Within transition-state theory on optB88-vdW//r2SCAN+rVV10, tetrakis(dimethylamido)hafnium adsorbed on a full inhibitor layer of methanesulfonic acid (bound by MeSO3H + OH* → CH3SO3* + H2O; 3.4 per nm²), less one molecule per cell, on amorphous SiO2 with 4.1×10¹⁴ OH/cm² (1.45 nm² cell, gas at 10 Pa) (remark: not checked against measurements; one patch of a glass that a learned potential made; the slab has a lower form; with estimated vibrations) is found to have a base-10 logarithm of the equilibrium fractional coverage of the intact adsorbate at 250 °C, without reactions of -10.1.